{"compound": "beta-TaNO", "space_group": "No. 14", "system": "(010) biaxial strain, ε_∥ = +1.6%, ε_⊥ = 0", "method": "GGA-PBEsol", "elastic strain energy [meV per atom]": 10.53, "half-trace of the in-plane stress tensor (compression negative) [GPa]": 9.644}
{"compound": "LiY2AuO2Te2", "space_group": "P-4m2", "system": "+2.4% uniaxial strain along [100], other dimensions held", "method": "SCAN", "remark": "doubtful: the cell isn't fully relaxed", "elastic strain energy [meV per atom]": 5.027, "σ (uniaxial, tension positive) [GPa]": 3.290}
{"compound": "Sr2CaPbTe4", "space_group": "No. 10", "system": "uniaxial [001] strain of +1%", "method": "MACE-MPA-0 (machine-learned potential)", "elastic strain energy [meV per atom]": 0.545, "σ (uniaxial, tension positive) [GPa]": 0.490}
{"compound": "GeS2", "space_group": "P42/nmc", "system": "+2.4% shear strain between [100] and [001]", "method": "rev-vdW-DF2", "elastic strain energy [meV per atom]": 0.481, "τ_shear [GPa]": 0.289}